lanthanum rhodium zinc silicide LaRh2ZnSi [P4/nmm, no. 129] / DFT (r2SCAN) / field gradient Vzz (La): 3.22 ×10²¹ V/m² / field gradient's asymmetry (La): 0.00 / quadrupole coupling size (La): 16.1 MHz / highest NQR line (La): 3.44 MHz / field gradient Vzz (Zn): 0.27 ×10²¹ V/m² / field gradient's asymmetry (Zn): 0.00
LuTe3 (lutetium tritelluride) [Cmcm, no. 63] / r2SCAN+rVV10 / field gradient Vzz (Lu): -3.30 ×10²¹ V/m² / field gradient's asymmetry (Lu): 0.18 / quadrupole coupling size (Lu): 278 MHz / highest NQR line (Lu): 59.4 MHz
LaPd4Au [Cmmm] / DFT (r2SCAN) / field gradient Vzz (La): 10.4 ×10²¹ V/m² / field gradient's asymmetry (La): 0.21 / quadrupole coupling size (La): 51.9 MHz / highest NQR line (La): 11.1 MHz
Ta8VC4S8 [R-3m] / DFT (r2SCAN) / field gradient Vzz (V): -0.75 ×10²¹ V/m² / field gradient's asymmetry (V): 0.21 / quadrupole coupling size (V): 0.937 MHz / highest NQR line (V): 0.200 MHz
TlBi2O4Br [P4/mmm, no. 123] / DFT (r2SCAN) / field gradient Vzz (Br): 4.11 ×10²¹ V/m² / field gradient's asymmetry (Br): 0.00 / quadrupole coupling size (Br): 30.7 MHz / highest NQR line (Br): 15.4 MHz / field gradient Vzz (O): -3.24 ×10²¹ V/m² / field gradient's asymmetry (O): 0.87
LuBr3 (lutetium tribromide) [R-3, no. 148] / r2SCAN+rVV10 / field gradient Vzz (Lu): 0.60 ×10²¹ V/m² / field gradient's asymmetry (Lu): 0.00 / quadrupole coupling size (Lu): 50.2 MHz / highest NQR line (Lu): 10.8 MHz / field gradient Vzz (Br): -11.3 ×10²¹ V/m² / field gradient's asymmetry (Br): 0.19
potassium titanium oxide K4TiO4 [P-1, no. 2] / DFT (r2SCAN) / field gradient Vzz (Ti): -1.94 ×10²¹ V/m² / field gradient's asymmetry (Ti): 0.99 / quadrupole coupling size (Ti): 11.6 MHz / highest NQR line (Ti): 2.23 MHz
intermetallic Ca2Au2Sn [Immm, no. 71] / DFT (r2SCAN) / field gradient Vzz (Ca): 1.52 ×10²¹ V/m² / field gradient's asymmetry (Ca): 0.05 / quadrupole coupling size (Ca): 1.50 MHz / highest NQR line (Ca): 0.320 MHz / field gradient Vzz (Sn): -9.39 ×10²¹ V/m² / field gradient's asymmetry (Sn): 0.33
Sr2CuTe2F2 [P-4m2, no. 115] / DFT (r2SCAN) / field gradient Vzz (Sr): 1.90 ×10²¹ V/m² / field gradient's asymmetry (Sr): 0.99 / quadrupole coupling size (Sr): 14.0 MHz / highest NQR line (Sr): 2.13 MHz / field gradient Vzz (Cu): 2.50 ×10²¹ V/m² / field gradient's asymmetry (Cu): 0.00
ruthenium silver phosphide RuAgP [P4/nmm, no. 129] / DFT (r2SCAN) / field gradient Vzz (Ru): 2.81 ×10²¹ V/m² / field gradient's asymmetry (Ru): 0.00 / quadrupole coupling size (Ru): 31.3 MHz / highest NQR line (Ru): 9.38 MHz / field gradient Vzz (Ag): -10.3 ×10²¹ V/m² / field gradient's asymmetry (Ag): 0.00
potassium magnesium plutonium oxide K2MgPuO6 [Fm-3m, no. 225] / DFT (r2SCAN) / field gradient Vzz (K): 0.00 ×10²¹ V/m² / field gradient Vzz (Mg): 0.00 ×10²¹ V/m² / field gradient Vzz (Pu): 0.00 ×10²¹ V/m² / field gradient Vzz (O): 5.56 ×10²¹ V/m² / field gradient's asymmetry (O): 0.00 / quadrupole coupling size (O): 3.44 MHz
intermetallic Y3RuGa3 [C2/m, no. 12] / DFT (r2SCAN) / field gradient Vzz (Ru): -6.44 ×10²¹ V/m² / field gradient's asymmetry (Ru): 0.18 / quadrupole coupling size (Ru): 71.7 MHz / highest NQR line (Ru): 21.4 MHz